Simulation summary

| formula | symmetry | system | method | remark | result | observed |
|---|---|---|---|---|---|---|
| triclinic Cu2Ga2SSe3 | P1 | - | DFT (r2SCAN) | - | enthalpy of formation -0.6 eV per atom | - |
| monoclinic Ti2CoSb | P21/m | - | DFT (r2SCAN) | - | B_0 125 GPa | - |
| tetragonal FeRu5Si4 | P4/mmm | - | hybrid DFT (HSE06) | not the ground state | spin polarization near E_F 2.77 %; highest spin magnetic moment among all atomic sites 3.670 μ_B | - |
| monoclinic BeCu2PbSe4 | C2 | - | DFT (r2SCAN) | - | crystal density 6.123 g/cc; average nearest-neighbor distance 2.356 angstrom | - |
| perovskite CaTiO3 | Pnma | - | DFT (r2SCAN) | - | crystal density 4.026 g/cc; average nearest-neighbor distance 2.036 angstrom; lattice parameter a 5.461 angstrom; unit-cell parameter b 7.640 angstrom; cell length c 5.376 angstrom; average Ca-site bond length (8 nearest neighbors) 2.509 angstrom | density 4 g/cm³, a = 3.8 Å (perovskite, pseudocubic cell, true symmetry lower, on the paper's own axes) |
| tetragonal K3Na2AuO2Te | P-4m2 | - | r2SCAN+D4 | - | harmonic average of the effective mass of holes over crystal directions 1.517 m0 | - |
| orthorhombic NiAl2Cu3 | Pmmm | - | DFT (LDA) | - | average volume per atom 12 Å³/atom | - |
| tetragonal Fe7Pt | I4/mmm | - | WC | - | average DOS within approximately ±0.2 eV of the Fermi level 0.504 states/eV per atom; spin polarization near E_F -35.08 %; highest spin magnetic moment among all atomic sites 2.715 μ_B | - |
| Ba2LiAg3Al4 | P-4m2 | - | DFT (r2SCAN) | - | reflectivity at 589 nm 65.39 %; RI at 589 nm 1.441; extinction coefficient k at 589 nm 3.271; RI at 193 nm 0.888; extinction coefficient k at 193 nm 1.650 | - |
| orthorhombic CuInTe2 | Pmn21 | - | DFT (r2SCAN) | - | crystal density 5.905 g/cc; average nearest-neighbor distance 2.635 angstrom; lattice parameter a 4.428 angstrom; unit-cell parameter b 8.872 angstrom; cell length c 6.206 angstrom; minimum Cu–neighbor distance d_min 2.575 angstrom | CuInTe2 (chalcopyrite, I-42d): density 6.02 g/cm³ |
| cubic Ca2CdSn | Fm-3m | - | DFT-PBEsol | - | average volume per atom 27 Å³/atom | - |
| orthorhombic Ti3C | Pnma | - | HISS | - | calculated energy band gap 0.0 eV | - |
| monoclinic PbGe2Cl6 | C2/m | uniaxial strain ∥ [100]: -1% | r2SCAN+rVV10 | - | average volume per atom 31 Å³/atom | - |
| ZnSnN2 | P21/c | - | rev-vdW-DF2 | - | E − E(R3m) -34.98 meV per atom | - |
| trigonal Ba2CaSe3 | P-3m1 | - | DFT-PBEsol | - | enthalpy of formation -2.0 eV per atom | - |
| K2PdH6 | Fm-3m | - | DFT-PBEsol | - | CBM effective mass 0.58 m0 | - |
| tetragonal CuCo2Ni | I-4m2 | - | EAM (force field) | - | lowest optical phonon frequency at Γ (imaginary shown as negative) 195.5 1/cm | - |
| MgZn7O8 | P3m1 | - | hybrid DFT (HSE06) | doubtful: it includes the strain energy of another functional's geometry | enthalpy of formation -1.7 eV per atom | - |
| tetragonal BaSr3Zr4O12 | P-42m | - | CAM-B3LYP | - | calculated lowest direct band-gap energy E_dir 8.361 eV | - |
| monoclinic La3AsS3 | P21/m | - | SCAN0 | - | calculated lowest direct band-gap energy E_dir 1.702 eV | - |
| tetragonal EuCu2Si2 | I4/mmm | at a pressure of 4 GPa | DFT-PBEsol | - | average DOS within approximately ±0.2 eV of the Fermi level 1.292 states/eV per atom; spin polarization near E_F 76.21 %; highest spin magnetic moment among all atomic sites 6.377 μ_B | - |
| orthorhombic Sr5SSe4 | Immm | - | hybrid DFT (HSE06) | - | crystal density 4.325 g/cc; average nearest-neighbor distance 3.094 angstrom; lattice parameter a 4.399 angstrom; unit-cell parameter b 6.231 angstrom; cell length c 22.02 angstrom; average Sr-site bond length (6 nearest neighbors) 3.114 angstrom | - |
| hexagonal EuPd5 | P6/mmm | - | PBEsol+SOC | - | magnetic moment 1.1 Bohr magnetons per atom | - |
| coesite (SiO2) | - | (010)-plane biaxial strain: -1.6% | G0W0+BSE | - | 589 nm refractive index with excitonic contributions included 1.608 | unstrained SiO2 (moganite, C2/c): refractive index 1.52 (at 589 nm, mean index) |